orthorhombic SmTmO3 in #62 | GGA-PBE | formation energy per atom -3.48 eV/atom
monoclinic BaMg2Ga2N4 in #8 | HSE06 hybrid DFT | calculated band gap Eg 3.15 eV